Mn₄Si₇ [P-4c2], F at an interstitial site by r²SCAN -> volume that one added F atom takes up 17.3 Å³, change of the cell's net moment with one F atom added 1 μB
Cd2BeO3 [Cmc21] by r²SCAN -> shear modulus 42 GPa, Young's modulus 115 GPa